{"compound": "hydroxylated monoclinic HfO2(001), with 7.6 bridging OH per nm²", "system": "surface Hf atom (bonded to 7 O; 1.4 Å below the adsorbate-free surface's top heavy atom) beside reacted XeF2 (split into Xe (with no bond to the surface) and 2 × F (on Hf)), coverage 0.95 per nm²", "method": "r²SCAN ΔSCF on r²SCAN+rVV10 geometries", "remark": "its lab check passed, but had no case like this; other products may be lower; less sure for a transition metal in a compound", "Hf 4f7/2 binding energy shift relative to the substrate peak [eV]": -0.26, "Hf 4f7/2 CLS in the initial-state approximation, relative to the substrate peak [eV]": -0.42, "final-state contribution to the Hf 4f7/2 core-level shift relative to the substrate peak [eV]": 0.16}
{"compound": "clean (0001) surface of hexagonal La₂O₃", "system": "Hf atom (bonded to 4 N, and to O of the surface) of intact adsorbed Hf(NMe2)4, 0.83 nm⁻² coverage", "method": "PBEsol ΔSCF on r²SCAN+rVV10 geometries", "remark": "not checked against measurements; a little less sure, as it converged slowly; less sure for a transition metal in a compound", "BE(Hf 4f7/2) − BE(Hf 4f7/2, Hf bonded to 4 N in gaseous Hf(NMe2)4) [eV]": -0.32}
{"compound": "clean β-Ga₂O₃(010) surface", "system": "Hf atom (in C6H18HfN3; bonded to 3 N, and to 2 O of the surface) of the adsorbed product of the step Hf(NMe2)4 → Hf(NMe2)3* + NMe2*, 0.73 nm⁻² coverage", "method": "HSE06 ΔSCF on r²SCAN+rVV10 geometries", "remark": "not checked against measurements; the surface is metastable, as it has a lower form; the product may have lower forms; less sure for a transition metal in a compound", "BE(Hf 4f7/2) − BE(Hf 4f7/2, Hf bonded to 4 N in gaseous Hf(NMe2)4) [eV]": 1.74}
{"compound": "GaN(10-10), with one F on each top Ga and one H on each top N", "system": "Hf atom (in C8H25HfN4; bonded to 4 N, and to 2 F of the surface) of reacted Hf(NMe2)4 (turned into C8H25HfN4 (with H from the slab, on F)), 1.01 nm⁻² coverage", "method": "HSE06 ΔSCF on r²SCAN+rVV10 geometries", "remark": "not checked against measurements; other products may be lower; less sure for a transition metal in a compound", "BE(Hf 4f7/2) − BE(Hf 4f7/2, Hf bonded to 4 N in gaseous Hf(NMe2)4) [eV]": 1.70}